{"compound": "V2TlRb2F7", "space_group": "#139", "method": "r²SCAN+U", "magnitude of the V spin magnetic moment with spin-orbit coupling [Bohr magnetons]": 2.26}
{"compound": "PtMoVTi", "space_group": "#216", "method": "r²SCAN", "magnitude of the V spin magnetic moment with spin-orbit coupling [Bohr magnetons]": 1.09, "magnitude of the Mo spin magnetic moment with spin-orbit coupling [Bohr magnetons]": 0.30, "total spin moment M_spin with spin–orbit coupling (SOC) [μB per formula unit]": 0.93}
{"compound": "SnPt2Pu2", "space_group": "#127", "method": "r²SCAN", "magnitude of the Pu spin magnetic moment with spin-orbit coupling [Bohr magnetons]": 4.45}
{"compound": "AmP7", "space_group": "#14", "method": "r²SCAN", "magnitude of the Am spin magnetic moment with spin-orbit coupling [Bohr magnetons]": 6.16}
{"compound": "Cu3Pt2Fe2", "space_group": "#12", "method": "r²SCAN", "magnitude of the Fe spin magnetic moment with spin-orbit coupling [Bohr magnetons]": 3.18, "magnitude of the Pt spin magnetic moment with spin-orbit coupling [Bohr magnetons]": 0.31, "total spin moment M_spin with spin–orbit coupling (SOC) [μB per formula unit]": 6.91}
{"compound": "Rh2USi2", "space_group": "#139", "method": "r²SCAN", "magnitude of the U spin magnetic moment with spin-orbit coupling [Bohr magnetons]": 2.11}
{"compound": "Bi2FeHf4", "space_group": "#140", "method": "r²SCAN", "magnitude of the Fe spin magnetic moment with spin-orbit coupling [Bohr magnetons]": 1.66, "total spin moment M_spin with spin–orbit coupling (SOC) [μB per formula unit]": 1.54}
{"compound": "Fe2TaHf", "space_group": "#123", "method": "r²SCAN", "magnitude of the Fe spin magnetic moment with spin-orbit coupling [Bohr magnetons]": 1.41}
{"compound": "IrNiLiO4", "space_group": "#74", "method": "r²SCAN+U", "magnitude of the Ni spin magnetic moment with spin-orbit coupling [Bohr magnetons]": 1.55, "magnitude of the Ir spin magnetic moment with spin-orbit coupling [Bohr magnetons]": 0.73, "total spin moment M_spin with spin–orbit coupling (SOC) [μB per formula unit]": 0.09}
{"compound": "BaNi5Sn2", "space_group": "Immm", "method": "r²SCAN", "magnitude of the Ni spin magnetic moment with spin-orbit coupling [Bohr magnetons]": 0.10, "total spin moment M_spin with spin–orbit coupling (SOC) [μB per formula unit]": 0.48}
{"compound": "PtPd", "space_group": "#141", "method": "r²SCAN", "magnitude of the Pd spin magnetic moment with spin-orbit coupling [Bohr magnetons]": 0.21, "magnitude of the Pt spin magnetic moment with spin-orbit coupling [Bohr magnetons]": 0.30, "total spin moment M_spin with spin–orbit coupling (SOC) [μB per formula unit]": 0.49}
{"compound": "CrAlPtO6", "space_group": "#102", "method": "r²SCAN", "magnitude of the Pt spin magnetic moment with spin-orbit coupling [Bohr magnetons]": 0.17, "magnitude of the Cr spin magnetic moment with spin-orbit coupling [Bohr magnetons]": 1.53, "total spin moment M_spin with spin–orbit coupling (SOC) [μB per formula unit]": 1.03}